DFT results

[r2SCAN] monoclinic CdZnP4 (space group Pc) (remark: doubtful): hole mass (harmonic mean over directions) = 0.597 m_e
[r²SCAN+rVV10] orthorhombic GaAlFe (space group Fdd2): hole mass (harmonic mean over directions) = 0.272 m_e, energy of mixing from FeAl2 and FeGa2 in the Fddd structure = -24.92 meV/atom
[HSE06] orthorhombic BiNa4K2As (space group Pmm2) (remark: doubtful: the gap is so narrow that the bands may be inverted): hole mass (harmonic mean over directions) = 0.160 m_e
[PBEsol] monoclinic PbSnSr4O8 (space group C2/m) (remark: doubtful): hole mass (harmonic mean over directions) = 5.686 m_e
[PBEsol] tetragonal WZnCa2O6 (space group I4/m) (remark: doubtful): hole mass (harmonic mean over directions) = 0.724 m_e
[r2SCAN] CsCuCl2 (space group P4/nmm) (remark: doubtful): hole mass (harmonic mean over directions) = 2.623 m_e
[WC] monoclinic AuRb4ICl2 (space group P2/m): hole mass (harmonic mean over directions) = 1.943 m_e
[rev-vdW-DF2] rhombohedral Ca4As2HBr (space group R-3m): hole mass (harmonic mean over directions) = 0.704 m_e